Simulation summary

Compound & Symmetry & Theory & Remark & ΔE_mix vs. Fm-3m Li2O and Fm-3m Na2O [meV per atom] \\
\hline
ordered Na1.25Li0.75O & P-43m & MACE-MPA-0 (machine-learned potential) & doubtful: the cell and its end members may not have kept one structure & 110.1 \\